Formula, Space group, Case, Method, "Nearest-neighbor distance of S at the dislocation core, charge state +2 [Å]", Löwdin atomic charge of S at the dislocation core (defect charge state +2) [e], Separation between the most favourable binding site and the centre of the dislocation core in charge state +2 [Å], "Excess Voronoi volume of its most stable site in the clean dislocation core, for charge state +2 [%]"
silicon carbide (SiC), No. 186, "substitutional S on the C site at the Si core of the basal 90° Shockley partial dislocation, 4H polytype, Burgers vector 1/3⟨1-100⟩, line along ⟨11-20⟩, glide plane (0001), core structure: glide set, with the double-period reconstruction, one defect per 12.3 Å of line", r2SCAN meta-GGA, 2.21, -0.08, 3.1, 13.0